formula & case & theory & remark & hafnium 4f7/2 core-electron binding energy shift (ΔCEBE) from the same level in the substrate [eV] \\
\hline
F/a-HfO$_{2}$ at 6.7 F atoms nm⁻² & surface Hf atom (bonded to 7 O, and to F of the adsorbate; 3.8 Å below the adsorbate-free surface's top heavy atom) beside intact adsorbed BF3, adsorbed at a surface density of 0.84 × 10¹⁴ per cm² & PBEsol ΔSCF on r2SCAN+rVV10 geometries & its lab check passed, but had no case like this; one small patch, and a learned potential made the glass; the surface is metastable, as it has a lower form; less sure for a transition metal in a compound & 0.64 \\